r²SCAN run on NpCaS3 in Pnma, No. 62 finished: formation energy relative to the convex hull = 42 meV atom⁻¹, atomisation energy per atom = 5.14 eV atom⁻¹, density ρ = 5.43 g/cm3, spin-orbit-corrected formation energy per atom = -2.069 eV atom⁻¹
r2SCAN+rVV10 run on La3GaSe2 in Immm finished: enthalpy of formation = -1.7 eV atom⁻¹
r²SCAN run on SnCoSc in Pnma, No. 62 finished: C11 = 126 GPa, C12 = 52.5 GPa, C13 = 58.9 GPa, C22 = 179 GPa, C23 = 64.2 GPa, C33 = 149 GPa
r2SCAN shifted to the HSE06 gap run on TcAc2O5 in I4/m, No. 87 finished: ordinary refractive index at 589 nm = 2.64, n_c(589 nm) = 2.57
r²SCAN run on Cu9PdNi2 in P4/mmm, No. 123 finished: 3d orbital population per Ni atom (occupied states) = 9.0, occupied Ni 3d band centre relative to E_F = -1.23 eV, 4d orbital population per Pd atom (occupied states) = 9.5, occupied Pd 4d band centre relative to E_F = -3.04 eV, 3d orbital population per Cu atom (occupied states) = 9.8, occupied Cu 3d band centre relative to E_F = -2.75 eV
r²SCAN run on Sc5BiSe4 in Immm, No. 71 finished: CIE L* = 57, a* value = 5, colour coordinate b* = -2, C*_ab = 5
r²SCAN run on ZrCr2 in Cmcm finished: ε″ (interband, 0.5 eV) = 89, ε″ (interband, 0.75 eV) = 63, ε″ (interband, 1 eV) = 45, ε″ (interband, 1.25 eV) = 35, ε″ (interband, 1.5 eV) = 29, ε″ (interband, 2 eV) = 25
r2SCAN+U run on AlNiMg30O32 in P4/mmm, No. 123 finished: average volume of magnesium atoms by Bader partitioning = 4.5 Å³, average volume of nickel atoms by Bader partitioning = 10.9 Å³, average volume of aluminum atoms by Bader partitioning = 3.2 Å³, average volume of oxygen atoms by Bader partitioning = 13.9 Å³
r²SCAN run on BiAlGa in P21/m, No. 11 finished: plasma energy ħω_p = 6.84 eV, rms Fermi velocity ⟨v_F²⟩^(1/2) = 10.8 ×10⁵ m/s, resistivity–mean free path product (ρλ) = 12.1 ×10⁻¹⁶ Ω m², smallest principal plasma frequency = 5.40 eV, maximum plasma frequency = 8.45 eV, ρλ product along the best axis = 8.43 ×10⁻¹⁶ Ω m²
HSE run on InCo2Br8 in C2/m, No. 12 finished: computed E_g^dir = 0.57 eV
r2SCAN+rVV10 run on CaHCl2 in C2/m, No. 12 finished: average volume per atom = 23 A^3/atom
r2SCAN+rVV10 run on C13H11N in Pc, No. 7 finished: energy separation between the two highest valence bands = 0.18 eV
r²SCAN run on AuPtLaSi2 in P4/nmm, No. 129 finished: principal component of the electric field gradient at the lanthanum site = 3.45 ×10²¹ V/m², EFG asymmetry parameter η at the La site = 0.00, modulus of the lanthanum nuclear quadrupole coupling e²Qq/h = 17.2 MHz, maximum lanthanum nuclear quadrupole resonance (NQR) frequency = 3.68 MHz
r²SCAN run on Sr19Ba in P4/mmm, No. 123 finished: local magnetic moment on Ba = 0.04 μB
HSE run on Ba2SrTe3 in P-3m1 finished: computed energy gap = 2.3 eV
r2SCAN+rVV10 run on Rb2Si2S5 in C2/c, No. 15 finished: electron band mass = 1.20 m₀
r2SCAN+rVV10 run on C18H36Cl4N8O6Pt in P-1, No. 2 finished: closest Pt–Cl contact distance = 2.32 angstrom
r²SCAN run on In6Pd5Rh in Cmmm, No. 65 finished: density of states at the Fermi level = 0.36 per eV per atom
r²SCAN run on Pd8As2P in C2/m finished: 4d orbital population per Pd atom (occupied states) = 9.2, occupied Pd 4d band centre relative to E_F = -3.22 eV, 4s orbital population per As atom (occupied states) = 1.6, occupied As 4s band centre relative to E_F = -12.25 eV, 4p orbital population per As atom (occupied states) = 3.4, occupied As 4p band centre relative to E_F = -5.10 eV
r²SCAN run on RbK2DyV2O8 in P-3m1 (remark: 4f levels left out) finished: formation energy relative to the convex hull = 0.0 meV atom⁻¹, density ρ = 3.97 g/cm3
r2SCAN+rVV10 shifted to the HSE06 gap run on Tl3PaSn2S6 in C2/m finished: long-wavelength index of refraction = 3.04, high-frequency dielectric constant ε_∞ = 9.23, RI at 589 nm = 3.60, birefringence in the long-wavelength limit = 0.137, birefringence at a wavelength of 589 nm = 0.278, E_onset (direct absorption, α = 1/μm) = 2.09 eV
r²SCAN run on SnPtO4 in P2/m, No. 10 finished: computed smallest direct gap including spin–orbit coupling (SOC) = 0.62 eV
r²SCAN run on W5Sb4 in I4/m, No. 87 finished: W 5d partial density of states at the Fermi level per eV per W atom = 0.77, Sb 5s partial density of states at the Fermi level per eV per Sb atom = 0.022, Sb 5p partial density of states at the Fermi level per eV per Sb atom = 0.12
r2SCAN+rVV10 run on Ag3Sm2CsTe5 in Cmcm, No. 63 finished: principal component of the electric field gradient at the cesium site = 3.84 ×10²¹ V/m², EFG asymmetry parameter η at the Cs site = 0.59, modulus of the cesium nuclear quadrupole coupling e²Qq/h = 0.318 MHz, maximum cesium nuclear quadrupole resonance (NQR) frequency = 0.066 MHz